First-principles data

1. P in place of Si at the interface of TiSi(111) on Si(001), 1.12×10¹⁴ per cm²: DFT-HSE06 (remark: an idealized interface; the same calculation in r2SCAN failed its lab check) n-SBH shift relative to the undoped interface -0.02 eV
2. TiN(001)/InP(001) interface with Ga substituted for In, 1.43×10¹⁴ cm⁻²: DFT-HSE06 (remark: the Fermi level reaches a band edge; a coarse k-mesh; an idealized interface; the same calculation in r2SCAN failed its lab check on Si and Ge) n-SBH shift relative to the undoped interface 0.02 eV
3. interfacial C occupying the As site at the Ag(110)/GaAs(110) contact, 0.73×10¹⁴ cm⁻²: DFT-r2SCAN (remark: an idealized interface; this method failed its lab check on Si and Ge) n-SBH shift relative to the undoped interface 0.08 eV
4. aluminum contact on silicon, Al(001)/Si(001), with boron replacing silicon at the interface, 0.42×10¹⁴ cm⁻²: DFT-r2SCAN (remark: an idealized interface; this method failed its lab check) n-SBH shift relative to the undoped interface 0.02 eV
5. Cl as an interstitial at the interface of MoSi2(110) on Si(111), 1.95×10¹⁴ per cm²: DFT-HSE06 (remark: another sort of site lies lower; a nearly equal site gives another shift; a lone dopant may differ; an idealized interface; the same calculation in r2SCAN failed its lab check) n-SBH shift relative to the undoped interface 0.11 eV
6. NiGe(101)/Ge(111) interface with N substituted for Ge, 0.9×10¹⁴ cm⁻²: DFT-r2SCAN (remark: another sort of site lies lower; the Fermi level reaches a band edge; an idealized interface; this method failed its lab check) n-SBH shift relative to the undoped interface 0.05 eV
7. NiSi(212)/Si(001) interface with S substituted for Si, 1.69×10¹⁴ cm⁻²: DFT-HSE06 (remark: a lone dopant may differ; an idealized interface; the same calculation in r2SCAN failed its lab check) n-SBH shift relative to the undoped interface -0.30 eV
8. Se in place of P at the interface of TiN(001) on InP(001), 1.43×10¹⁴ per cm²: DFT-r2SCAN (remark: the Fermi level reaches a band edge; a lone dopant may differ; an idealized interface; this method failed its lab check on Si and Ge) n-SBH shift relative to the undoped interface 0.23 eV
9. NiGe(101)/Ge(111) interface with As substituted for Ge, 1.79×10¹⁴ cm⁻²: DFT-HSE06 (remark: a coarse k-mesh; a lone dopant may differ; an idealized interface; the same calculation in r2SCAN failed its lab check) n-SBH shift relative to the undoped interface 0.04 eV
10. O in an interstitial site at the interface of a CoSi$_2$(001) film with a Si$_{0.5}$Ge$_{0.5}$(001) substrate, 1.62×10¹⁴ cm⁻²: DFT-HSE06 (remark: an idealized interface; the same calculation in r2SCAN failed its lab check) n-SBH shift relative to the undoped interface 0.06 eV
11. Te_Si at the NiSi(001)/Si(001) interface, 1.12×10¹⁴ cm⁻²: DFT-HSE06 (remark: a nearly equal site gives another shift; an idealized interface; the same calculation in r2SCAN failed its lab check) n-SBH shift relative to the undoped interface -0.19 eV
12. La substituting for Co at the CoSi$_2$(110)/Si(110) interface, 1.59×10¹⁴ cm⁻²: DFT-HSE06 (remark: another sort of site lies lower; a lone dopant may differ; an idealized interface; the same calculation in r2SCAN failed its lab check) n-SBH shift relative to the undoped interface -0.08 eV